Calculations on a neutral native Sr interstitial ($\mathrm{Sr_{i}}$) in trigonal SrNiTeO$_{6}$ [P312] (cell size N$_{atoms}$ = 27) with r2SCANh yield a calculated energy separation between the highest filled and lowest empty states of 0.793 eV, a cell spin magnetic moment of 2 μ_B and a maximum site-projected spin moment of 0.897 μ_B.
Calculations on a neutral Si vacancy (next to 5 Fe and 3 Mn) in MnFeSi [P3m1] (36-atom cell) with optPBE-vdW (remark: not the ground state; doubtful: the moment doesn't fit the electron count, so bands are partly filled on this k-mesh) yield a calculated energy separation between the highest filled and lowest empty states of 0.000 eV.
Calculations on N substituting for O ($\mathrm{N_{O}}$) (site 2 of 3) in orthorhombic Ca$_{3}$MgO$_{4}$ [Pmmm] (1 in every 16 substituted) with DFT-HSE06 yield a calculated energy separation between the highest filled and lowest empty states of 2.364 eV, a cell spin magnetic moment of 1 μ_B and a maximum site-projected spin moment of 0.802 μ_B.
With DFT-HSE06, we obtain for Ge substituting for W ($\mathrm{Ge_{W}}$) in 2H-tungsten(IV) telluride (1 in every 8 substituted) a calculated energy separation between the highest filled and lowest empty states of 0.000 eV.
With DFT-HSE06, we obtain for Au substituting for Mg ($\mathrm{Au_{Mg}}$) in tetragonal MgLa$_{2}$SiO$_{6}$ [I4/m] (1 in every 4 substituted) a calculated energy separation between the highest filled and lowest empty states of 2.342 eV, a cell spin magnetic moment of 1 μ_B and a maximum site-projected spin moment of 0.561 μ_B.
Calculations on a neutral native Cl interstitial ($\mathrm{Cl_{i}}$) in orthorhombic SnClBr [Pnma] (cell size N$_{atoms}$ = 24) with rVV10 yield a calculated energy separation between the highest filled and lowest empty states of 0.000 eV.
With GW (G0W0 from r2SCAN), we obtain for Pd substituting for Li ($\mathrm{Pd_{Li}}$) in monoclinic RbLiMoO$_{4}$ (lithium rubidium molybdate) [Cc] (1 in every 4 substituted) a calculated energy separation between the highest filled and lowest empty states of 3.264 eV.
Calculations on Pd substituting for Ti ($\mathrm{Pd_{Ti}}$) in tetragonal TiS$_{2}$ (titanium disulphide) [I4$_{1}$/amd] (1 in every 8 substituted) with DFT-HSE06 yield a calculated energy separation between the highest filled and lowest empty states of 0.191 eV.